Simulation summary

| crystal | symmetry | experiment | functional | remark | formation energy from the elements [eV/atom] |
|---|---|---|---|---|---|
| trigonal MgZn₂S₂Se | No. 156 | - | DFT-PBE | - | -0.92 |
| rocksalt tin selenide | - | SnSe (Pnma): formation enthalpy -92 kJ/mol (298 K) | MACE-MPA-0 (machine-learned potential) | - | -0.44 |
| GeBiSbTe4 | Pm | - | rev-vdW-DF2 | - | -0.14 |
| orthorhombic ZrTiNbN₃ | No. 44 | - | rev-vdW-DF2 | doubtful: it includes the strain energy of another functional's geometry | -1.70 |
| monoclinic Ti₂N₂O | No. 9 | - | MACE-MPA-0 (machine-learned potential) | - | -1.92 |
| monoclinic HfSn₂SSe₅ | No. 8 | - | SevenNet-l3i5+D3(BJ) (machine-learned potential) | - | -0.73 |
| orthorhombic NbWSi₄ | No. 65 | - | PET-OMat-S (machine-learned potential) | - | -0.39 |
| tetragonal titanium dioxide | No. 139 | TiO2 (phase not stated): formation enthalpy -944 kJ/mol (298 K) | MACE-MPA-0 (machine-learned potential) | - | -3.18 |